DFT results

crystal, system, functional, remark, smallest Cu-Al spacing around the Cu solute [Å], Bader partial charge of the Cu impurity atom [e], Voronoi volume of the Cu solute [Å3]
substitutional Cu on Sc sites at the Al3Sc(111)/O-terminated α-quartz SiO2(0001) coincidence interface, "energetically preferred site, 0.87 nm² of interface per solute atom, 3:4 surface cells matched at 30°, mismatch strain of 1.7% and 1.7% taken up by SiO2", DFT-r2SCAN, "an idealized interface, with no sites tried inside the SiO2; the partner has distorted; a lower structure may exist", 2.39, -2.71, 15.3